Computed values

Calculations on on Ir(100), the step Ir(cyclo-CCH2CH2CHCHCH2CH2CH)(a) → Ir(a) + cyclo-CCH2CH2CHCHCH2CH2CH(a) with harmonic transition-state theory on RPBE//rev-vdW-DF2 (remark: a much lower path may exist; an earlier saddle may be higher; further bonds break past the saddle) yield a log10 of the forward rate coefficient in s⁻¹ at 200 °C of -3.3, a log10 of the forward rate coefficient in s⁻¹ at 300 °C of -0.5, a log10 of the forward rate coefficient in s⁻¹ at 400 °C of 1.6 and a log10 of the reverse rate coefficient in s⁻¹ per surface site at 300 °C, for unit coverages of the reacting species of 5.8.

Calculations on a Cl atom occupying an O lattice site paired with a La atom occupying an Al lattice site in corundum (Al2O3) (charge 0, spin 1/2, about C1 symmetry, nucleus: Al with 5 O at 1.79 to 1.95 Å and 1 Cl at 2.25 Å, 3.4 Å from the atom with the most spin) with DD-PBE0 on HSE06 geometries (remark: this charge is never the stable one; the sign means little, as η is near 1) yield a quadrupole coupling constant C_Q(²⁷Al) of -3.53 MHz.

Calculations on the band of the O-H stretch of weakly hydrogen-bonded OH bonded to Si (the highest in wavenumber of 3 such; one mode per cell) at the reacting site after the step Hf-O-H* + TiCl4 → Hf-O-TiCl3* + HCl (earlier: HfCl4 binds at O-H and loses Cl as HCl, then H2O replaces the grafted group's Cl with OH, releasing HCl (three times)) on hydroxylated (101) face of α-cristobalite SiO2 with 4.9 OH nm⁻² present as single silanols (supercell cross-section 1.6 nm²) with rev-vdW-DF2 (remark: such values missed their lab check in r2SCAN+rVV10; the product may have lower forms) yield a harmonic normal-mode frequency of 3631 cm⁻¹.

With LDA, we obtain for P42/nmc-phase Hf0.5Zr0.5O2 whose cation sites are 18.8% Pr and whose O sites are 4.69% vacant, the vacancies compensating the dopant (no applied stress, one SQS realization with cell contents Hf13Zr13Pr6O61) (remark: the same calculation in r2SCAN+rVV10 missed its lab check; the tetragonal cell is distorted, and is tetragonal only on average; the cell is held, and may deform if free; nearer to cubic than to tetragonal) a one third of the trace of the static dielectric tensor at fixed strain of 27.3, a smallest principal static relative permittivity, strain-clamped of 24.7, an intermediate principal static dielectric constant (strain-clamped) of 27.2 and a largest principal static ε_r at constant strain of 29.9.

With r2SCAN with semicore states, we obtain for an O atom (bonded to 4 Zn at 1.92 to 2.03 Å) in amorphous Ga-Zn oxide (Ga:Zn = 1:5) (defect-free, quenched sample 7) (remark: such values missed their lab check; a learned potential made the glass) a C_Q(¹⁷O) of -2.19 MHz.

Calculations on an unsupported (011) nanosheet comprising 8 cationic layers of orthorhombic Pca21-HfO2 (polar c axis, Cl⁻ adsorption on the positive face and H⁺ adsorption on the negative face, 1 of each per 37 Å² surface cell) with one-shot HSE06 on r2SCAN+rVV10 orbitals and geometries (remark: not checked against measurements; the bare film is only metastable; sensitive to the arrangement of H) yield an ionisation energy change ΔIE from the bare film (bulk band-edge reference, two-face average) of 1.18 eV.

Calculations on the gas-phase dissociative electron attachment e⁻ + Y(OMe)3 → Y(OMe)2 + OCH3⁻ with CCSD(T)//ωB97X-D3(BJ) (remark: not checked against measurements) yield a 0 K thermochemical threshold energy of 3.26 eV.

With ωB97X-D3(BJ), we obtain for gaseous OsO3(CH3O)(OH) a dipole moment μ of 2.59 D.

With rev-vdW-DF2, we obtain for the ε-TaN(10-11) surface reaction Ta(NH2)I3(ad) + H(ad) → Ta(NH2)I2(ad) + HI(ad) (N termination) (remark: this method missed its lab check; the path's real top is probably higher; only an estimate, as no saddle converged) an E_TS − E_IS, with the reactants adsorbed separately as the initial state of 2.13 eV.

With HSE06 ΔSCF on r2SCAN+rVV10 geometries, we obtain for a surface Al atom (bonded to 3 N and F; 1.8 Å below the adsorbate-free surface's top heavy atom; Al-N 1.86 to 1.93 Å, Al-F 1.90 Å) beside intact adsorbed AlCl3 on F-covered AlN(0001) (3 F per 4 topmost Al) (surface coverage 1.00 nm⁻²) (remark: its lab check passed, but had no case like this; the slab has an unscreened polarization field; partly dissociated, with a bond stretched by over 18%; the slab's own field lowers the top's lines by roughly 0.55 eV against the substrate's; at best metastable, as a reacted form is lower; a bond of the surface opens) an Al 2p3/2 binding energy shift relative to the substrate peak of 0.87 eV.

With r2SCAN+rVV10, we obtain for the reaction Zr(NMe2)4 → Zr(NMe2)3* + NMe2* (dissociative adsorption) on bare (10-10)-oriented wurtzite ZnO substrate (periodic surface cell, 1.34 nm²) (remark: this method missed its lab check on barriers; a higher saddle may lie on the way; crowded by its periodic images; the saddle covers only a later part of the step) an activation barrier relative to the adsorbed state of 0.20 eV and an apparent activation energy (TS relative to the separated reactants) of -3.96 eV.

Calculations on the wet-etch step in which H3PO4 in water breaks the Ta-O bond of the Ta2O5 cluster model TaO(OH)2-OTaO(OH)2 (1 further explicit water, etchant at 1 M, pathway in which the metal is attacked first by the new group) with ωB97M-V/C-PCM//B3LYP-D4 (remark: this method missed its lab check; in ωB97M-V/SMD it lies below a neighboring minimum, so is no barrier from that side; includes the metal's uptake of water; the metal may hold too few waters; forms with a further bridge, which can be much lower, were left out) yield a G_rel of the 1st TS (forming Ta–O bond, 25 °C, zero at separated reactants) of -67.8 kJ mol⁻¹.

With r2SCAN+rVV10, we obtain for a slab model of the monoclinic Hf0.5Zr0.5O2 (-111) surface (P21/c, free-standing, 6 cation layers) (Hf and Zr on alternating cation planes, unpassivated surfaces, 1 Ba_Hf and 1 V_O per 44 Å² supercell, dopants in the next-to-outermost cation layer) (remark: not checked against measurements; the k-mesh can miss a band edge) an ionisation energy I for the face near the dopant sites of 6.20 eV, an ionisation energy of the far face of 6.83 eV, an E_vac − E_CBM at the surface near the dopants of 2.46 eV, an E_EA at the face opposite the dopant side of 3.09 eV and a calculated VBM–CBM gap (counting any surface states) of 3.74 eV.

Calculations on a Co atom occupying a Nb lattice site in NbSi2 (P6_222) with r2SCAN yield a QTAIM atomic charge q(Co) of -0.01 e, a local magnetic moment on Co of 1.02 Bohr magnetons, a relaxation volume of -6.9 Å3, a minimum Co-Si distance of 2.54 Å and a minimum Co-Nb distance of 3.25 Å.

With RPBE-D3//r2SCAN+rVV10, we obtain for acetic acid adsorbed on bare β-Si3N4(10-10) (coverage 0.76 per nm², reacted: split into C2H3O2 (on Si) and H (on N), 1 O-H bond opened) (remark: not checked against measurements; other products may be lower) a reaction energy for chemisorption from the gas, with reaction at the surface (negative = exothermic) of -4.98 eV.

Calculations on a 4-atom Mn cluster on bare C54-TiSi2(001) (lowest form found, unreacted with the surface) with RPBE (remark: the same calculation in r2SCAN+rVV10 missed its lab check; rests on an intact structure that is metastable against reacting with the surface; its magnetic state differs between methods; the thin slab distorts; the surface is metastable, as it has a lower form) yield a cluster binding energy per atom vs. separated adatoms on the surface (positive = bound) of 0.50 eV, an E_detach (one atom to an isolated adatom) of 0.37 eV, a per-atom atomization energy of the supported cluster, to free atoms and the bare surface of 2.66 eV and a fragmentation energy, N → 2 + 2 atoms, both fragments adsorbed of 0.49 eV.

Calculations on a N atom occupying an O lattice site paired with a N atom occupying an O lattice site in ZrSiO4 (I4_1/amd) (charge -1, spin 1/2, about C1 symmetry, nucleus: N with 1 Si at 1.71 Å and 2 Zr at 2.16 to 2.26 Å, part of the defect and with the most spin) with PBEsol on HSE06 geometries (remark: this charge is never the stable one) yield an isotropic part of the nitrogen-14 hyperfine tensor of 14.8 MHz, a dipolar hyperfine coupling T of ¹⁴N (A∥ = A_iso + 2T) of 28.4 MHz, a ¹⁴N nuclear quadrupole coupling constant of 4.45 MHz and an integrated spin magnetization in the atom's Voronoi volume of 0.633 electrons.

Calculations on an O atom (of a hydroxyl; neighbours Zn at 2.05 Å (which has 4 O), Zn at 2.05 Å (4 O), Ga at 2.19 Å (5 O); H at 0.977 Å; 0.98 Å from the defect) at interstitial H (charge +1; as a hydroxyl; nearest metals Zn at 2.4 Å, Zn at 2.4 Å, Zn at 2.5 Å, Ga at 2.6 Å and Ga at 2.7 Å) in amorphous ternary oxide containing gallium and zinc in a mole ratio of 1 to 1 (broadening = 1 eV, energy calibrated to expt. ZnO peak) with LAK with a full core hole on r2SCAN geometries (remark: such values missed their lab check; a learned potential made the glass; includes a lasting rearrangement of the glass) yield an O K-edge XANES onset energy at σ = 0.25 Mb of 534.03 eV, a centroid energy of the O K-edge absorption spectrum between 528 and 548 eV of 539.13 eV and an O K-edge XAS peak position (only peak) of 536.6 eV.

With DD-PBE0 on HSE06 geometries, we obtain for a Cu atom occupying a B lattice site in BN (F-43m) (charge -1, spin 1/2, about Cs symmetry, nucleus: N with 3 B at 1.49 to 1.51 Å and 1 Cu at 1.81 Å, 1.81 Å from the atom with the most spin) an isotropic part of the nitrogen-14 hyperfine tensor of 7.63 MHz, a dipolar hyperfine coupling T of ¹⁴N (A∥ = A_iso + 2T) of 5.83 MHz, a ¹⁴N nuclear quadrupole coupling constant of -1.65 MHz and an integrated spin magnetization in the atom's Voronoi volume of 0.090 electrons.

Calculations on a Te atom occupying an As lattice site paired with a missing Ga atom in zinc-blende GaAs (F-43m) (total spin moment of 2 μB in the 0 charge state and 1 μB in the -1 charge state) with r2SCAN (remark: the carrier changes its orbital on the way; depends on the cell's size; from an extrapolated curve; such barriers missed their lab check, and real ones can be far lower) yield a classical h⁺ capture barrier (CCD curve crossing, q_initial = -1) of 0.07 eV.

With r2SCAN molecular dynamics, we obtain for the recoil ejection of F from the surface of F/Mo(100) at a coverage of 2.5 atoms/nm² (individual trajectory of fluorine recoiling perpendicularly outward from the very top of the slab, initial kinetic energy 5.9 eV, 2 F–Mo bonds to the surface, 0 K, 0.79 nm² cell) (remark: the fragment may still share charge with the slab where its flight was stopped) a local magnetic moment in the atomic spheres of the F at 7.17 fs of 0.00 Bohr magnetons, a local magnetic moment in the atomic spheres of the F at 15.37 fs of 0.00 Bohr magnetons, a local magnetic moment in the atomic spheres of the F at 23.37 fs of 0.00 Bohr magnetons, a local magnetic moment in the atomic spheres of the F at 34.65 fs of 0.00 Bohr magnetons and a local magnetic moment in the atomic spheres of the F at 47.72 fs of 0.35 Bohr magnetons.

Calculations on gaseous CF3OH (name: trifluoromethanol) with G0W0@ωB97X-D3(BJ)//ωB97X-D3(BJ) (remark: not checked against measurements) yield a binding energy of occupied level 7 counted down from the HOMO, degenerate levels counted once of 21.0 eV, a binding energy of occupied level 8 counted down from the HOMO, degenerate levels counted once of 21.8 eV, a binding energy of occupied level 9 counted down from the HOMO, degenerate levels counted once of 24.2 eV, a binding energy of occupied level 10 counted down from the HOMO, degenerate levels counted once of 34.6 eV and a binding energy of occupied level 11 counted down from the HOMO, degenerate levels counted once of 39.0 eV.

With r2SCAN, we obtain for an O atom (bonded to 2 In and 2 Zn; 3.33 Å from the defect) at an O vacancy holding one H (charge +1; as H on metal; the missing O was bonded to 1 In and 2 Zn; nearest metals Zn at 1.7 Å, Zn at 1.7 Å, Zn at 2.8 Å, In at 3.0 Å and In at 3.3 Å) in amorphous In-Ga-Zn oxide (In:Ga:Zn = 1:1:4) (remark: not checked against measurements; a learned potential made the glass; includes a lasting rearrangement of the glass; without the cell's charged background, about 0.2 eV higher per unit of positive charge; with the core hole its sign may differ) an initial-state O 1s core-level binding energy shift relative to the O average in the defect-free film of 0.23 eV and an O 1s binding energy shift without final-state effects, relative to the same atom in the absence of the defect of -0.20 eV.

With ωB97M-V/SMD//B3LYP-D4, we obtain for the Si(NH2)(OH)2-NH2 + NH4⁺/HF2⁻ reaction in water (Si–N cleavage, silicon nitride cluster model) (associative alternative to the most favorable pathway found, 1 M etchant as a preformed complex, 3 added explicit waters) (remark: this method missed its lab check; ωB97M-V's Si-N barriers are far below those from measured etch rates) a maximum Gibbs energy rise from the reactants or any minimum to a later transition state at 25 °C of 24.7 kJ mol⁻¹.

Calculations on an O atom (bonded to 3 Ga; 2.50 Å from the defect) at an O vacancy (charge 0; the missing O was bonded to 3 Ga; nearest metals Ga at 1.4 Å, Ga at 1.5 Å, Ga at 2.3 Å, Ga at 3.3 Å and Ga at 3.3 Å) in amorphous Ga2O3 with HSE06 on r2SCAN geometries (remark: such values missed their lab check; a learned potential made the glass) yield a C_Q(¹⁷O) of -4.68 MHz.

With optB88-vdW on rev-vdW-DF2 geometries, we obtain for an ordered monolayer of the thiol C10H5F17S (R-SH → RS* + ½ H2, R = 1H,1H,2H,2H-perfluorodecyl) on clean ZrN(100) surface (remark: not checked against measurements; a small difference, which magnifies errors) a reaction energy per additional molecule as coverage goes from 2.73 to 3.18 nm⁻² (negative if favourable) of -2.3 eV and a reaction energy per additional molecule as coverage goes from 3.18 to 3.82 nm⁻² (negative if favourable) of -2.9 eV.

Calculations on an Al atom (bonded to 4 O at 1.79 to 1.96 Å and 1 S at 2.29 Å; bonded to the added S; 2.2 Å into the amorphous Al2O3 from the interface) at an O vacancy with added S (charge 0; 0.1 Å into the amorphous Al2O3 from the interface) in a stack of a-Al2O3/a-InGaZn4O7 stack with HSE06 (remark: one small model of the interface; includes a wider rearrangement of the stack) yield an aluminum partial atomic charge (IAO scheme, ground state) of 1.20 e.

With DD-r2SCAN, we obtain for the O self-interstitial in monoclinic ZrO2 (P2_1/c) (total spin moment of 1 μB in the +1 charge state and 0 μB in the 0 charge state) (remark: one charge is never the lowest (negative U); one vibration describes it poorly; the host also self-traps holes; from an extrapolated curve; such barriers missed their lab check, and real ones can be far lower) a classical h⁺ capture barrier (CCD curve crossing, q_initial = 0) of 0.00 eV and a hole capture barrier from Marcus theory (initial charge state 0) of 0.01 eV.

With optB88-vdW//rev-vdW-DF2, we obtain for *CH3N(C)CH2C(CH3)O → *CH3N(C)CH2C(CH2)O + *H over Ni(111) (remark: not checked against measurements) a Δ_rE for separately adsorbed species of -0.26 eV.

With r2SCAN with semicore states, we obtain for an O atom (bonded to 2 In and 2 Ga at 1.97 to 2.28 Å) in amorphous ternary oxide containing indium and gallium in a mole ratio of 1 to 1 (defect-free quenched configuration #7) (remark: such values missed their lab check; a learned potential made the glass) a C_Q(¹⁷O) of -3.56 MHz.

Calculations on a Ga atom (with a share of the trapped electrons; neighbours O at 1.83 and 1.90 Å; H at 1.65 Å; nearest metal In at 2.86 Å; 1.37 Å from the defect) at an O vacancy with one H 2.3 Å away (charge -1; as H on metal; the missing O was bonded to 2 In and 1 Ga; the metals nearest to the vacant site are Ga at 1.4 Å, In at 1.8 Å, In at 2.2 Å, Ga at 3.3 Å and Zn at 3.5 Å) in amorphous InGaZnO4 (cooled at 3 K/ps) with r2SCAN (remark: such values missed their lab check; a learned potential made the glass; metals trap two of the electrons, and in HSE06 such forms are almost never as stable as charge +1) yield a C_Q(⁷¹Ga) of 11.3 MHz and an EFG asymmetry parameter η of 0.46.

With HSE06, we obtain for an Al atom occupying a Si lattice site paired with a missing O atom in zircon-type HfSiO4 (most favourable atomic arrangement for each defect charge) (remark: the pair may not be bound; not checked against measurements) a hydrostatic strain-induced shift in formation energy for charge state q = -1 at ΔV/V = -1.5%, with E_F at the valence band maximum of 12 meV, a hydrostatic strain-induced shift in formation energy for charge state q = -1 at ΔV/V = +1.5%, with E_F at the valence band maximum of -26 meV, a change in defect formation energy at -2% biaxial strain in the (001) plane for charge state -1, with the Fermi level at the VBM of -75 meV, a change in defect formation energy at +2% biaxial strain in the (001) plane for charge state -1, with the Fermi level at the VBM of 8 meV, a strain-induced shift in formation energy for the lowest-energy defect orientation, uniaxial stress along [100], -1% strain, q = -1, E_F = E_VBM of -29 meV and a strain-induced shift in formation energy for the lowest-energy defect orientation, uniaxial stress along [100], +1% strain, q = -1, E_F = E_VBM of -6 meV.